Calculated properties

Zr2WO7 (space group P1)
functional: r2SCAN+rVV10
volume per atom: 12.1 A^3/atom

modified ludwigite-type Mg2Al2O5
functional: r²SCAN
volume per atom: 8.9 A^3/atom

FeRhSi (space group No. 62)
functional: r²SCAN
volume per atom: 12.9 A^3/atom

Mg3O2Se (space group No. 123)
functional: r2SCAN+rVV10
volume per atom: 13.8 A^3/atom